First-principles data

K2BaSnTe4 (space group I-42m) was studied in HSE06, where its calculated band-gap energy equals 1.56 eV. Within r2SCAN, orthorhombic Bi2SiO5 (space group Cmc2_1) is found to have a calculated band-gap energy of 3.31 eV. Y2Zr2O7 (space group Cm) was studied in HSE06, where its calculated band-gap energy equals 5.21 eV. Within HSE06, Zn3Be3Se4S2 (space group P1) is found to have a calculated band-gap energy of 3.87 eV. Sn(OH)Br (space group P2_1/c) was studied in r2SCAN+rVV10, where its calculated band-gap energy equals 2.49 eV. Within HSE06, MnF2 (space group Fd-3m) is found to have a calculated band-gap energy of 5.26 eV. Experimentally, MnF2 (rutile, P42/mnm) has a band gap of 9.0 eV. Within r2SCAN+rVV10, Mg3WP4 (space group P-1) is found to have a calculated band-gap energy of 0.70 eV. Within r2SCAN+rVV10, SnGe2O5 (space group P2_1/c) is found to have a calculated band-gap energy of 1.64 eV. Within r2SCAN+rVV10, AlZrMoS5 (space group Pca2_1) is found to have a calculated band-gap energy of 0.10 eV. Hg3Cd2Te5 (space group C2) was studied in r2SCAN+rVV10 (remark: without spin-orbit coupling), where its calculated band-gap energy equals 0.17 eV. Within r2SCAN+rVV10, LiY2O2N (space group R3m) is found to have a calculated band-gap energy of 2.86 eV. Within r2SCAN+U, CuZnMnGaO4 (space group I-4) is found to have a calculated band-gap energy of 0.00 eV.